## Ba3Sr3Ca (0001) surface (P6_3/m, No. 176), thickness t = 10.3 Å
DFT (r2SCAN) results
surface energy γ: 0.4 J m-2

## InAl3Te2S2 (Cm, No. 8)
PET-OMAD-S+D3(BJ) (machine-learned potential) results
average volume per atom: 25 Å³ per atom

## Sc2Ir3Ga (P-3m1, No. 164)
PET-MAD-S 1.6 (machine-learned potential) results
average volume per atom: 16 Å³ per atom

## MgHf2Ni4Al (10-10) surface (P-3m1, No. 164), thickness t = 7.1 Å
N12 results
near-Fermi-level density of states (DOS, window half-width ≈ 0.2 eV): 0.619 states/eV per atom

## Cd4S3Se (P-4m2), In substituting for Cd (next to 2 S and 2 Se), 1 in 16
BLYP results
remark: doubtful: it includes the strain energy of another functional's geometry
substitution energy: 0.5 eV

## SnB2TiO6 (R-3, No. 148), neutral O vacancy, 40-atom host supercell
DD-r²SCANH results
calculated maximum gap around the Fermi energy: 2.335 eV
calculated electronic gap between occupied and empty levels: 2.335 eV

## Sb2SSeTe (Cm, No. 8), nanosheet, 2-layer
DFT (LDA) results
remark: doubtful
E_vac − E_CBM: 5.4 eV

## CsNaSb (I4/mmm), (100) surface, 5.5 Å film
DFT (r2SCAN) results
average nearest-neighbour interatomic distance: 3.288 Å
extent of the slab's atomic coordinates along the surface normal: 6.627 Å
minimum distance between any two atoms: 2.951 Å

## Rb2K4SbBi (P-6m2, No. 187), Ba-for-Rb substitution (next to 3 Bi and 6 K), 1-in-6 replacement
DFT (PBEsol) results
substitution energy: -0.5 eV

## ε-diindium trisulfide, Br-for-S substitution, 1-in-18 replacement
SCAN+rVV10 results
calculated maximum gap around the Fermi energy: 0.718 eV
calculated electronic gap between occupied and empty levels: 0.000 eV
measured: undoped In2S3 (β, I41/amd): band gap 2.0 eV (direct)

## Ca6TaO8 (I4/mmm, No. 139), P-for-O substitution (6-fold site), 1-in-16 replacement
SevenNet-0 (machine-learned potential) results
substitution energy: 4.6 eV

## Pb5CdS6 (0 1 0) surface (C2/m, No. 12), thickness t = 6.2 Å
hybrid DFT (HSE06) results
ionization potential (IP): 4.4 eV

## SnGe4SSe4 (Cm, No. 8), neutral Se self-interstitial, 30-atom supercell, elemental reference states
DFT (PBEsol) results
defect formation enthalpy ΔH_f: 1.7 eV

## Ag3ZnIn3 (0001) surface (P6_3/mmc, No. 194), thickness t = 6.7 Å
DFT (PBEsol) results
E_vac − E_F: 4.3 eV

## Sc2FeS4 (I41/amd), neutral Li interstitial, 28-atom cell, from the pure elements
DFT (r2SCAN) results
remark: doubtful: it includes the strain energy of another functional's geometry
defect formation enthalpy ΔH_f: -2.0 eV

## ScSnO2 (11-20) surface (R-3m, No. 166), thickness t = 6.4 Å
DFT (PBEsol) results
surface energy γ: 1.1 J m-2

## HgGa2Po4 (I-42m, No. 121)
PET-MAD-S 1.6 (machine-learned potential) results
formation energy from the elements: -0.2 eV/atom

## RbAcIn2Br6 (R3, No. 146), Hg-for-In substitution (site 1 of 2), 1-in-6 replacement
DFT (PBEsol) results
remark: doubtful: the moment doesn't fit the electron count, so bands are partly filled on this k-mesh
calculated maximum gap around the Fermi energy: 2.384 eV
calculated electronic gap between occupied and empty levels: 0.000 eV

## SnGe2ZnO4 (Pm)
rVV10 results
calculated electronic band gap: 1.2 eV

## Ir3CuZn4 (I4/mmm), Li substituting for Zn, 6.25% Li
hybrid DFT (HSE06) results
near-Fermi-level density of states (DOS, window half-width ≈ 0.4 eV): 0.296 states/eV per atom

## Mo3MnAl2C2 (11-20) surface (P3m1, No. 156), thickness t = 4.4 Å
PET-OMat-S (machine-learned potential) results
surface energy γ: 2.4 J m-2

## Y2Zn5Si (P2_1/m, No. 11), Al-for-Zn substitution (3-fold site), 1-in-20 replacement
DFT (r2SCAN) results
substitution energy: -0.2 eV

## CoOsF6 (11-20) surface (R-3, No. 148), thickness t = 13.0 Å
HISS results
E_vac − E_CBM: 6.2 eV

## UPTe (I4/mmm)
hybrid DFT (HSE06) results
calculated electronic band gap: 0.0 eV

## CaPd2Sb (Pnma, No. 62)
HSEsol results
near-Fermi-level density of states (DOS, window half-width ≈ 0.4 eV): 0.236 states/eV per atom

## BaPt2Al2 (1 0 0) surface (P4/nmm, No. 129), thickness t = 11.1 Å
MS1 results
near-Fermi-level density of states (DOS, window half-width ≈ 0.2 eV): 0.505 states/eV per atom

## SrRh6SbAs3 (P-6m2, No. 187)
HISS results
near-Fermi-level density of states (DOS, window half-width ≈ 0.4 eV): 0.364 states/eV per atom

## Sc2ZnAl (P4/mmm), (110) surface, 7.0 Å film
DFT (PBEsol) results
surface energy γ: 1.5 J m-2

## Bi3Se4 (R-3m, No. 166), nanosheet, 1-layer slab
rev-vdW-DF2 results
remark: doubtful
E_vac − E_F: 4.8 eV

## YHfNi2Al4 (Amm2, No. 38), neutral Al on the Hf site, 32-atom host supercell
DFT (r2SCAN) results
average outward relaxation of the first-neighbor shell around the defect: -0.014 Å
largest host-atom relaxation distance: 0.137 Å

## AlB3N2P2 (Cm, No. 8)
SevenNet-0+D3(BJ) (machine-learned potential) results
remark: without LO-TO splitting
highest phonon wavenumber at q = 0 (without LO–TO splitting): 1067 cm^-1

## BaAu2GeTe4 (I222, No. 23)
hybrid DFT (HSE06) results
calculated electronic band gap: 0.6 eV